{"compound": "ordered NaSbS0.5TeSe0.5", "space_group": "P1, No. 1", "method": "PET-OMAD-S (machine-learned potential)", "lowest Γ-point phonon frequency excluding acoustic modes (imaginary reported as negative) [cm⁻¹]": 37.46}
{"compound": "BY", "space_group": "R-3m, No. 166", "method": "HSE03", "lowest Γ-point phonon frequency excluding acoustic modes (imaginary reported as negative) [cm⁻¹]": 136.9}
{"compound": "ordered In0.75Ga0.25As", "space_group": "P-4m2, No. 115", "system": "in the In3GaSb4 lattice", "method": "PET-OMAD-S (machine-learned potential)", "lowest Γ-point phonon frequency excluding acoustic modes (imaginary reported as negative) [cm⁻¹]": 46.35}
{"compound": "L12 Ir3Nb", "system": "[111] axis strained uniaxially by +1%", "method": "HSE06", "lowest Γ-point phonon frequency excluding acoustic modes (imaginary reported as negative) [cm⁻¹]": 139.3}
{"compound": "CdGaSe2Te2Tl", "space_group": "C2, No. 5", "method": "r2SCAN", "lowest Γ-point phonon frequency excluding acoustic modes (imaginary reported as negative) [cm⁻¹]": 42.65}
{"compound": "Mn2PtW", "space_group": "P4/mmm, No. 123", "system": "[110] axis strained uniaxially by +1.6%", "method": "PBEsol", "lowest Γ-point phonon frequency excluding acoustic modes (imaginary reported as negative) [cm⁻¹]": 112.3}
{"compound": "Nb5Pd", "space_group": "Cmmm", "system": "-1% biaxial strain in the (010) plane", "method": "PBEsol", "lowest Γ-point phonon frequency excluding acoustic modes (imaginary reported as negative) [cm⁻¹]": 116.4}
{"compound": "In2SnS", "space_group": "I-42d", "method": "PET-OMat-S (machine-learned potential)", "lowest Γ-point phonon frequency excluding acoustic modes (imaginary reported as negative) [cm⁻¹]": 32.42}
{"compound": "Mg5SSe4", "space_group": "Immm", "system": "at 6 GPa", "method": "PBEsol", "lowest Γ-point phonon frequency excluding acoustic modes (imaginary reported as negative) [cm⁻¹]": 91.28, "direction-averaged lattice contribution to the thermal conductivity at room temperature [W m⁻¹ K⁻¹]": 11.98, "directionally averaged lattice thermal conductivity at room temperature without isotope scattering [W m⁻¹ K⁻¹]": 12.36}
{"compound": "AgCuCdSiTe4", "space_group": "I-4", "method": "PET-OMat-S (machine-learned potential)", "lowest Γ-point phonon frequency excluding acoustic modes (imaginary reported as negative) [cm⁻¹]": 32.86}
{"compound": "NiCu2Al", "space_group": "I4/mmm", "method": "PBEsol", "lowest Γ-point phonon frequency excluding acoustic modes (imaginary reported as negative) [cm⁻¹]": 165.1, "ab-plane electron-phonon resistivity at room temperature [μΩ·cm]": 6.023, "phonon-limited electrical resistivity ρc at room temperature [μΩ·cm]": 6.452, "electron-phonon coupling strength λ": 0.262, "electron mean free path λ (300 K) [nm]": 12.86}
{"compound": "CuNb2Ru", "space_group": "Fm-3m, No. 225", "method": "r2SCAN", "lowest Γ-point phonon frequency excluding acoustic modes (imaginary reported as negative) [cm⁻¹]": 58.62}